Computed values

crystal & symmetry & case & theory & thermoelectric power from the band structure alone for 10¹⁹ holes/cm³ at 600 K [μV K⁻¹] & conductivity mass of holes (p = 10¹⁹ cm⁻³, T = 600 K) [m_e] & Fermi surface complexity factor at a hole concentration of 10¹⁹ cm⁻³ and 600 K & maximum p-type power factor at 600 K (τ = 10 fs) [μW/(cm K²)] & maximum p-type power factor along the best axis at 600 K (τ = 10 fs) [μW/(cm K²)] & p-type power factor anisotropy at 600 K (best-axis peak over worst-axis value at the same doping) \\
\hline
GeRu$_2$Si & P2$_1$ & temperature: 600, bands: hse06, doping: 19 & Boltzmann transport at a constant relaxation time (r²SCAN's bands fitted to HSE06's, with spin-orbit coupling) & 398 & 1.46 & 2.7 & 37.1 & 39.7 & 1.1 \\